Calculated properties

compound & space group & case & theory & remark & result \\
\hline
a-GaZnO (Ga:Zn = 1:2) & - & O atom (bonded to 1 Ga and 2 Zn at 1.82 to 1.98 Å), quenched, defect-free, sample ID 6 & HSE06 on r2SCAN geometries & such values missed their lab check; a learned potential made the glass; the sign means little, as η is near 1 & quadrupole coupling C_Q of ¹⁷O 5.16 MHz \\
V_O with added S near the a-SiO$_2$/a-InGaZnO$_4$ interface & - & 1.3 angstroms inside the InGaZnO$_4$ (amorphous) from interface 1 & TASK & one site in one model; the passivant doesn't stay bonded at the defect; includes a wider rearrangement of the stack; an unsure charge correction; its depth differs with its charge; the same calculation in HSE06 missed its lab check & transition level above valence band of amorphous InGaZnO4 (+6/0) 1.08 eV \\
MgZn3Se4 & P-43m & W on Mg's site, an ordered alloy & DD-RSH-CAM & - & emission width at 300 K (electron capture at charge +2) 0.36 eV \\
a-InGaZnO (In:Ga:Zn = 5:1:6) & - & O atom (bonded to 2 In, 1 Ga and 1 Zn; to 1 In, 1 Ga and 1 Zn without the defect; 2.93 Å from the defect) at interstitial H (charge -1; as a hydroxyl; nearest metals Zn at 2.4 Å, In at 2.4 Å, Zn at 2.4 Å, In at 2.5 Å and Zn at 2.9 Å) & r2SCAN & such values missed their lab check; a learned potential made the glass; the structure isn't a minimum in HSE06; it may ionize in a larger cell; metals trap two of the electrons, and in HSE06 such forms are almost never as stable as charge +1 & quadrupole coupling C_Q of ¹⁷O 3.09 MHz; field-gradient asymmetry η 0.71 \\
fluorinated β-Ga$_2$O$_3$(010) with 11.6 F/nm² & - & ligand transfer F* + Al(C2H5)3 → C2H5* + AlF(C2H5)2, which hands C2H5 to a top Ga atom (originally bonded to 3 F and 2 O), 1.37 nm² supercell & rev-vdW-DF2//r2SCAN+rVV10 & not checked against measurements; the surface is metastable, as it has a lower form & energy of the most strongly bound state found (relative to the separated reactants) -3.29 eV; reaction energy (from the most strongly bound state found to the separated products) 1.85 eV \\
diamond-cubic Ge & Fd-3m & Bi on Ge's site next to In on Ge's site, at the measured lattice, charge 0, atom: In with 3 Ge at 2.53 to 2.54 Å and 1 Bi at 2.81 Å, part of the defect & r2SCAN ΔSCF & such values missed their lab check, which had only other elements; one k-point can split like atoms by about 0.3 eV & core-level In 3d binding-energy shift (relative to In on Ge's site at charge -1) 0.46 eV; initial-state part of the In 3d shift (relative to In on Ge's site at charge -1) 0.47 eV; final-state (screening) part of the In 3d shift (relative to In on Ge's site at charge -1) -0.01 eV \\
adsorbate-free wurtzite-type ZnO(10$\bar{1}$0) & - & Zn atom (in C2H5Zn; bonded to C, and to O of the surface) of the adsorbed product of the step ZnEt2 → ZnEt* + Et*, θ = 0.75 nm⁻² & HSE06 ΔSCF on r2SCAN+rVV10 geometries & its lab check passed, but had no case like this; its calibration, in a metal, may not carry over; the product may have lower forms & core-level Zn 2p3/2 binding energy (from the vacuum level of the adsorbate-free surface, calibrated to one measured line) 1027.66 eV \\
gas-phase dissociative ionization e⁻ + LaEt3 → LaEt2 + C2H5⁺ + 2 e⁻ & - & - & CCSD(T)//ωB97X-D3(BJ) & not checked against measurements & thermochemical threshold energy at 0 K 10.78 eV \\